Calculated properties

compound; symmetry; method; result
InPt2Sr6; Immm; DFT (r2SCAN); "distance between nearest platinum atoms 2.91 Å; shortest Sr–Pt distance 3.05 Å; shortest Pt–In distance 3.25 Å; shortest Sr–In distance 3.47 Å"
ReTlNa2Cl8; P2/m; r2SCAN+rVV10; "shortest Re–Cl distance 2.35 Å; shortest Tl–Cl distance 2.66 Å; shortest Na–Cl distance 2.69 Å"
Pa2S5; C2/c; DFT (r2SCAN); shortest Pa–S distance 2.61 Å
Pd3La7; P63mc; DFT (r2SCAN); shortest La–Pd distance 2.96 Å
Zn2Ca2Ge; C2/m; DFT (r2SCAN); "distance between nearest zinc atoms 2.55 Å; shortest Zn–Ge distance 2.56 Å; shortest Ca–Zn distance 3.02 Å"
BaLaCuCmO5; Cmmm; r2SCAN+U; "shortest Cu–O distance 1.93 Å; Cm–O nearest-neighbor distance 2.32 Å; shortest La–O distance 2.36 Å; shortest Ba–O distance 2.92 Å"
DyCsSiS4; P212121; r2SCAN+rVV10; "shortest Si–S distance 2.10 Å; shortest Dy–S distance 2.76 Å; shortest Cs–S distance 3.41 Å"
CoCaC; P21/c; DFT (r2SCAN); "shortest Co–C distance 1.82 Å; shortest Ca–C distance 2.75 Å"
Sr2Zn4SnGe3; P-4m2; DFT (r2SCAN); "shortest Zn–Ge distance 2.46 Å; shortest Zn–Sn distance 2.70 Å; shortest Sr–Ge distance 3.35 Å"
HfKFrO3; Cmcm; DFT (r2SCAN); "shortest Hf–O distance 1.91 Å; shortest K–O distance 2.66 Å; shortest Fr–O distance 3.08 Å"
Ag2Zr; P6/mmm; DFT (r2SCAN); "distance between nearest silver atoms 2.75 Å; distance between nearest zirconium atoms 2.84 Å"
V4SnSe8; C2/m; DFT (r2SCAN); "shortest V–Se distance 2.43 Å; shortest Sn–Se distance 2.83 Å"